- PbO on MoSe2: r2SCAN+rVV10 with HSE06 band edges CBM of PbO relative to MoSe2 1.85 eV
- tetragonal Cu2ZnGeS4(001)/tetragonal ZnP2(001) junction: r2SCAN+rVV10 with HSE06 band edges VBM of Cu2ZnGeS4 relative to ZnP2 0.113 eV, CBM of Cu2ZnGeS4 relative to ZnP2 -0.351 eV
- tetragonal BaCu2O2(100)/hexagonal LiNbO2(0001) junction: r2SCAN+rVV10 with HSE06 band edges VBM of BaCu2O2 relative to LiNbO2 -1.61 eV, CBM of BaCu2O2 relative to LiNbO2 -1.38 eV
- Fm-3m Au(110) on Pnma YScO3(001): r2SCAN+rVV10 (remark: this method failed a lab check: work of separation) work of separation 1.17 J/m²
- Fm-3m Rb2S(111) on Pm-3m TlCl(110), fit 2: r2SCAN+rVV10 with HSE06 band edges VBM of Rb2S relative to TlCl 0.581 eV, CBM of Rb2S relative to TlCl 1.28 eV
- hexagonal NbN(10-10)/cubic AlAs(110): r2SCAN+rVV10 with HSE06 band edges (remark: this method failed a lab check: a barrier's change between two metals on one substrate) E_c − E_F at the interface 1.02 eV, E_F − E_v at the interface 0.957 eV
- cubic Ni3Si(111) on a cubic Ni3Ge(111) substrate: r2SCAN+rVV10 work of separation 4.68 J/m², shortest interatomic distance across the interface 2.43 angstrom, contact potential 0.0360 eV
- Fm-3m Yb(111) on I4/mmm Ca4P2O(001): r2SCAN+rVV10 shortest interatomic distance across the interface 2.92 angstrom, dipole potential step across the interface 0.814 eV
- InAs/Zn0.5Cd0.5Se0.5625Te0.4375 on InAs(110): HSE06+SOC (remark: this method failed a lab check: barrier for electrons) CBM of Zn0.5Cd0.5Se0.5625Te0.4375 relative to InAs 0.690 eV
- cubic NiO(100) on an orthorhombic BaGeO3(001) substrate: r2SCAN+rVV10 work of separation 0.901 J/m², shortest interatomic distance across the interface 2.11 angstrom, dipole potential step across the interface 1.84 eV
- P-3m1 HfS2(0001) on Fm-3m ThO2(111): r2SCAN+rVV10 with HSE06 band edges VBM of HfS2 relative to ThO2 0.468 eV, CBM of HfS2 relative to ThO2 -3.72 eV
- orthorhombic GeSe(100)/rhombohedral B(10-11) junction: r2SCAN+rVV10 with HSE06 band edges VBM of GeSe relative to B -0.829 eV, CBM of GeSe relative to B -1.55 eV